As2 S1 Se2 in C2/m, no. 12 | vdW-DF-cx | enthalpy of formation: -0.18 eV/atom
Ge2 La1 Mn1 Ti1 in I-4m2, no. 119 | MACE-MPA-0 (machine-learned potential) | enthalpy of formation: -0.62 eV/atom
Ge1 S4 Te1 in P2/m, no. 10 | LDA (remark: doubtful: it includes the strain energy of another functional's geometry) | enthalpy of formation: -0.18 eV/atom
SnTe3 in Cmcm | LDA (remark: doubtful: it relaxed to a cell whose proportions differ from the given one's by over 8%) | enthalpy of formation: -0.08 eV/atom
Co5 Cu1 Ni1 in I4mm, no. 107 | r²SCAN (remark: doubtful: it includes the strain energy of another functional's geometry) | enthalpy of formation: 0.04 eV/atom
In3 Ir1 O6 in R-3, no. 148 | MS1 (remark: doubtful: it includes the strain energy of another functional's geometry) | enthalpy of formation: -1.33 eV/atom
C7 Ge5 Si2 in R3m, no. 160 | rev-vdW-DF2 | enthalpy of formation: 0.55 eV/atom
Cr2 Hf4 Ir1 Rh1 in P4/mmm, no. 123 | OFR2 (remark: doubtful: it includes the strain energy of another functional's geometry) | enthalpy of formation: -0.47 eV/atom
As3 Ce2 Ir4 Mn1 in P-4m2, no. 115 | r²SCAN (remark: not the ground state; doubtful: the cell isn't fully relaxed) | enthalpy of formation: -0.84 eV/atom
Ga4 Ge4 S1 Te3 in Pm, no. 6 | PET-OMat-S+D3(BJ) (machine-learned potential) | enthalpy of formation: -0.26 eV/atom
Co3 Fe3 Ni1 in Fmm2, no. 42 | MACE-MPA-0 (machine-learned potential) | enthalpy of formation: 0.03 eV/atom
C4 Sn1 Ta2 Ti1 in R3m, no. 160 | PET-OMAD-S (machine-learned potential) | enthalpy of formation: -0.19 eV/atom